r2SCAN meta-GGA gives Ti2W3B6 (space group I4_1md) a density of 10.99 g/cm³, an energy above competing phases of 16 meV/atom, a cohesive energy of 7.14 eV/atom and a states at Fermi level of 0.28 per eV per atom. r2SCAN+rVV10 gives CuCF6 (space group I4/mcm) a density of 3.07 g/cm³, an energy above competing phases of 120 meV/atom and a cohesive energy of 3.99 eV/atom. r2SCAN+rVV10 predicts that YBiO (space group Cmcm) has a density of 7.62 g/cm³, an energy above competing phases of 171 meV/atom, a cohesive energy of 5.57 eV/atom and a states at Fermi level of 0.31 per eV per atom. r2SCAN+U+rVV10 predicts that FeNb2O7 (space group P-1) has a density of 5.02 g/cm³ and an energy above competing phases of 44 meV/atom. r2SCAN+U predicts that Ti5V14O24 (space group P-3m1) has a density of 4.75 g/cm³ and an energy above competing phases of 5 meV/atom. r2SCAN+rVV10 predicts that RbTiTe2 (space group R-3m) has a density of 5.17 g/cm³, an energy above competing phases of 41 meV/atom, a cohesive energy of 3.71 eV/atom and a states at Fermi level of 0.39 per eV per atom. r2SCAN meta-GGA predicts that Y2HfSi (space group P4_2/n) has a density of 6.57 g/cm³, an energy above competing phases of 193 meV/atom, a cohesive energy of 5.18 eV/atom and a states at Fermi level of 0.80 per eV per atom. r2SCAN+rVV10 gives LaBiZnO4 (space group P2_1/c) a density of 7.77 g/cm³, an energy above competing phases of 60 meV/atom and a cohesive energy of 5.10 eV/atom. r2SCAN+rVV10 gives SrMg2O3 (space group Pmmn) a density of 4.07 g/cm³, an energy above competing phases of 76 meV/atom and a cohesive energy of 5.31 eV/atom. r2SCAN meta-GGA gives SrIrO4 (space group P2/c) a density of 6.75 g/cm³, an energy above competing phases of 43 meV/atom and a cohesive energy of 4.97 eV/atom. r2SCAN+U gives MnFeO3 (space group C2/c) a density of 5.07 g/cm³. In the lab, MnFeO3 (bixbyite, Ia-3) shows a density of 5.032 g/cm³ (X-ray). r2SCAN meta-GGA predicts that VZnC (space group P2_1/m) has a density of 6.51 g/cm³, an energy above competing phases of 77 meV/atom, a cohesive energy of 4.91 eV/atom and a states at Fermi level of 0.45 per eV per atom. r2SCAN meta-GGA predicts that SrY2ZnO5 (space group P2_1/c) has a density of 5.65 g/cm³, an energy above competing phases of 36 meV/atom and a cohesive energy of 6.00 eV/atom. r2SCAN meta-GGA predicts that InAlSn (space group P6_3/mmc) has a density of 5.99 g/cm³, an energy above competing phases of 191 meV/atom, a cohesive energy of 2.89 eV/atom and a states at Fermi level of 0.54 per eV per atom. r2SCAN meta-GGA gives Ca2TaTe4 (space group P2/m) a density of 5.86 g/cm³, an energy above competing phases of 56 meV/atom, a cohesive energy of 4.26 eV/atom and a states at Fermi level of 0.17 per eV per atom. r2SCAN meta-GGA predicts that SrLa3SbSe4 (space group Cmc2_1) has a density of 5.32 g/cm³, an energy above competing phases of 65 meV/atom and a cohesive energy of 5.03 eV/atom. r2SCAN+rVV10 predicts that HgNiSe2 (space group P-3m1) has a density of 8.68 g/cm³, an energy above competing phases of 148 meV/atom, a cohesive energy of 2.94 eV/atom and a states at Fermi level of 0.64 per eV per atom. r2SCAN meta-GGA predicts that ThC (space group C2/m) has a density of 10.75 g/cm³, an energy above competing phases of 105 meV/atom, a cohesive energy of 7.09 eV/atom and a states at Fermi level of 0.43 per eV per atom. Measurements on ThC (Fm-3m) find a cohesive energy of 1435 kJ/mol, or 7.436 eV per atom (heats of formation). Measurements on ThC (NaCl type, Fm-3m) find a density of 10.67 g/cm³ (x-ray). r2SCAN+rVV10 predicts that BeSnN2 (space group Pna2_1) has a density of 5.95 g/cm³ and a cohesive energy of 4.76 eV/atom. r2SCAN meta-GGA predicts that MgZnBeO3 (space group Cc) has a density of 4.17 g/cm³, an energy above competing phases of 57 meV/atom and a cohesive energy of 5.06 eV/atom. r2SCAN+U gives TiNb2O4 (space group P1) a density of 5.99 g/cm³, an energy above competing phases of 25 meV/atom and a states at Fermi level of 0.17 per eV per atom. r2SCAN meta-GGA predicts that Mn3C (trimanganese carbide) (space group P6_322) has a density of 6.25 g/cm³, an energy above competing phases of 60 meV/atom, a cohesive energy of 4.34 eV/atom and a states at Fermi level of 0.73 per eV per atom. Experimentally, Mn3C (Pnma) has a density of 7.53 g/cm³ (X-ray). r2SCAN meta-GGA predicts that Ti3Ta3Mn6Ge2Si4 (space group P-62m) has a density of 8.06 g/cm³, an energy above competing phases of 60 meV/atom, a cohesive energy of 5.19 eV/atom and a states at Fermi level of 0.40 per eV per atom. r2SCAN+rVV10 predicts that TlH3Br4 (space group R-3c) has a density of 4.47 g/cm³, an energy above competing phases of 12 meV/atom and a cohesive energy of 2.34 eV/atom.